We ran r2SCAN on an In atom (with a share of the trapped electrons; neighbours O at 2.09, 2.10, 2.30 and 2.31 Å; nearest metal In at 2.74 Å; 2.71 Å from the defect) at interstitial H (charge -1; as a hydroxyl; nearest metals Zn at 2.5 Å, In at 2.7 Å, In at 2.7 Å, Zn at 3.1 Å and In at 3.3 Å) in amorphous InGaZnO4 with a low mass density of 5.24 g cm⁻³ (remark: such values missed their lab check, which had only other elements; a learned potential made the glass; it may ionize in a larger cell; metals trap two of the electrons, and in HSE06 such forms are almost never as stable as charge +1; includes a lasting rearrangement of the glass) and found that its ¹¹⁵In quadrupole coupling C_Q (eQV_zz/h) is -300 MHz and its asymmetry parameter of the nuclear quadrupole interaction is 0.64.